Simulation summary

Q: What does ωB97X-D3(BJ) give for gaseous Rh(iPr-amd)(CO)2 (name: dicarbonyl(N,N'-diisopropylacetamidinato)rhodium)?
A: The E_ZPE is 7.168 eV.

Task: estimate the HSE06 ΔSCF on r2SCAN+rVV10 geometries result for a C atom (in a molecule with no bond to the surface; bonded to 2 H, O and C) of intact adsorbed EtOH on hydroxylated α-Al2O3(0001), with 15.3 bridging OH per nm² (coverage 0.73 per nm²).
Answer: C 1s core-electron binding energy (CEBE) from the adsorbate-free substrate's vacuum level on a scale anchored to one measured line 291.25 eV